Simulation summary

Ta8ZrNb3 (C2/m) / DFT (PBEsol) / average distance from Nb to its 8 nearest neighbors 2.855 Å / average distance from Zr to its 8 nearest neighbors 2.901 Å
TaNbMo10 (C2/m) / r2SCAN meta-GGA / average distance from Nb to its 8 nearest neighbors 2.757 Å / average distance from Ta to its 8 nearest neighbors 2.760 Å